Within one-shot HSE06 on r2SCAN+rVV10 orbitals and geometries, a Pca2_1 Hf<sub>0.5</sub>Zr<sub>0.5</sub>O<sub>2</sub> (111) slab in vacuum (5 cation layers) (adsorbed OH⁻/H⁺ pairs at 2 per 45 Å² (anion on the positive face, cation on the negative), alternately stacked Hf and Zr planes, polar direction parallel to c) (remark: not checked against measurements) is found to have a parent-crystal ΔE vs. bulk monoclinic (P21/c) of 66.1 meV per cation.
wurtzite AlN containing 16.7 at.% boron relative to total cations ((0001) film, ε<sub>xx</sub> = ε<sub>yy</sub> = +3%, single SQS cell (Al<sub>40</sub>B<sub>8</sub>N<sub>48</sub>)) was studied in DFT (PBEsol) (remark: not checked against measurements), where its ε<sub>11</sub>^S (static, ⊥ c) equals 10.52 and its static relative permittivity ε<sub>r</sub> along c at constant strain equals 11.26.
Within DFT (PBEsol), a single Ru adatom on the W(110) surface alloy with 25 at.% Sn in the outermost layer (remark: not checked against measurements; the added element's arrangement is assumed) is found to have an E<sub>a</sub> for hopping along the fast-diffusion direction of 1.498 eV and an E<sub>a</sub> (exchange mechanism, adatom with surface atom) of 1.782 eV.
the Ti(CH3)I3···Al(CH3)2I product complex formed by gas-phase ligand exchange between TiI4 and Al(CH3)3 (S = 0) was studied in ωB97X-D3(BJ), where its d(Al–I) for the bond formed by the reaction equals 2.63 Å and its Mayer bond order of the Al–I bond formed in the reaction equals 0.60.